According to optB88-vdW//r2SCAN+rVV10, the reaction O-[C4H12NSi]* + Ru(EtCp)(dmpd) → O-Ru(EtCp)* + [C4H12NSi]dmpd (Ru(EtCp)(dmpd) = (2,4-dimethylpentadienyl)(ethylcyclopentadienyl)ruthenium) at a full inhibitor layer of bis(dimethylamino)dimethylsilane (bound by SiMe2(NMe2)2 + H* → SiC4H12N* + C2H7N; 2.1 per nm²) on amorphous SiO$_2$ with 4.1×10¹⁴ OH/cm² (1.45 nm² cell) (remark: not checked against measurements; from a constrained structure, not a true saddle; one patch of a glass that a learned potential made; the slab has a lower form) has a transition-state level, with the zero of energy at the separated reactants of 2.86 eV and an activation barrier from the adsorbed state of 3.97 eV.